Calculated properties

- ZnCdSiO4 (No. 24), neutral Cd antisite on the Si site, 28-atom cell: DFT-PBEsol average outward relaxation of the first-neighbor shell around the defect 0.395 Å, maximum displacement of a host atom from its unrelaxed position 0.692 Å